Computed values

When gaseous Nb(NMe2)2 (name: bis(dimethylamido)niobium) is calculated with CCSD(T)//ωB97X-D3(BJ) (remark: not checked against measurements; spin-contaminated), the vertical electron affinity is 0.31 eV, the adiabatic electron affinity is 0.38 eV and the anion vertical detachment energy is 0.40 eV.
When gaseous MoCl5(OSiMe3) (name: pentachloro(trimethylsiloxo)molybdenum) is calculated with ωB97M-V//ωB97X-D3(BJ) (remark: not checked against measurements; far from the other functionals), the vertical electron affinity is 4.45 eV, the adiabatic electron affinity is 4.77 eV and the anion vertical detachment energy is 4.94 eV.